RuO adsorbed on Ru(0001) with an C precoverage of 3.9 nm⁻², 1.02 nm² cell
functional: r²SCAN+rVV10//rev-vdW-DF2
remark: the same calculation in rev-vdW-DF2 missed its lab check on clean surfaces; the search may have missed a lower arrangement of the layer
formation energy w.r.t. Ru(s) + H₂O(g) + H₂(g): 1.34 eV
change in adsorbate binding energy from the clean surface (positive = weakened, negative = strengthened): 0.04 eV

OH-covered wurtzite CoO(0001) (5.7 bridging OH/nm²) as a model for the native oxide on Co, inhibitor layer of acetylacetone (enol) (bound by Hacac + OH* → C5H7O2* + H2O), 1.40 nm² cell
functional: r²SCAN+rVV10
remark: this method missed its lab check on layers' densities and losses
saturation packing density, limited by available sites or by a loss of over 0.9 eV in energy gain relative to the first molecule: 2.8 molecules per nm²

the gas-phase dissociative electron attachment e⁻ + CoCl2(OMe2) → CoCl(OMe2)⁻ (as loosely held pieces) + Cl
functional: ωB97M-V//ωB97X-D3(BJ)
remark: not checked against measurements
0 K thermochemical threshold energy: 3.44 eV

low-density non-crystalline InGaZnO₄ (mass density 5.24 g/cm³), Zn atom (bonded to 4 O; 3.61 Å from the defect) at interstitial H (charge -1; as a hydroxyl; nearest metals Zn at 2.6 Å, In at 2.7 Å, In at 2.7 Å, Ga at 3.0 Å and Ga at 3.3 Å)
functional: LAK on r²SCAN geometries
remark: such values missed their lab check; a learned potential made the glass; metals trap two of the electrons, and in HSE06 such forms are almost never as stable as charge +1; includes a lasting rearrangement of the glass
nuclear quadrupole coupling constant C_Q of ⁶⁷Zn: 18.2 MHz